First-principles data

| compound | theory | result |
|---|---|---|
| O/Pt(111) | BEEF-vdW (VASP) | O adsorption energy at 1/4 ML -1.00 eV; change in work function at 1/4 ML 0.22 eV |
| oxygen on Os(0001) at +5% strain | HSE06 (VASP) | O adsorption energy at 1/4 ML -2.84 eV; O adsorption energy from 1/4 to 1/2 ML -1.97 eV; O adsorption energy from 1/2 to 1 ML -1.67 eV; change in work function at 1/4 ML 0.16 eV |
| oxygen on a monolayer of Mo on Tc on Mo(110) | PET-MAD (a learned potential) | O adsorption energy at 1/4 ML -5.29 eV; O adsorption energy from 1/4 to 1/2 ML -5.00 eV; O adsorption energy from 1/2 to 1 ML -4.45 eV; upright O vibration at 1/4 ML 490 cm⁻¹ |
| oxygen on a monolayer of Os on Ir on Os(0001) at +4% strain | r2SCAN (VASP, four layers) | O adsorption energy at 1/4 ML -3.15 eV; upright O vibration at 1/4 ML 474 cm⁻¹ |
| oxygen on Tc(0001) at -3% strain | HSE06 (VASP) | O adsorption energy at 1/4 ML -3.45 eV; O adsorption energy from 1/4 to 1/2 ML -3.20 eV; change in work function at 1/4 ML 0.33 eV |
| +10.5%-strained rhenium (0001) surface with adsorbed O atoms | PET-MAD (a learned potential) | O adsorption energy at 1/4 ML -5.19 eV; O adsorption energy from 1/4 to 1/2 ML -4.83 eV; O adsorption energy from 1/2 to 1 ML -4.01 eV; upright O vibration at 1/4 ML 476 cm⁻¹ |
| oxygen adlayer on a Ni(ML)/Ni/Co(0001) stack subjected to +1.5% strain | BEEF-vdW (VASP) | O adsorption energy at 1/4 ML -2.29 eV; change in work function at 1/4 ML 0.76 eV |
| chemisorbed O on 1 ML Ir/Au(111) strained by -1% | the mean of r2SCAN and BEEF-vdW | O adsorption energy at 1/4 ML -2.93 eV; O adsorption energy from 1/4 to 1/2 ML -1.97 eV; O adsorption energy from 1/2 to 1 ML -1.46 eV; change in work function at 1/4 ML -0.03 eV; upright O vibration at 1/4 ML 300 cm⁻¹; energy of swapping the top two layers under oxygen 0.79 eV/atom |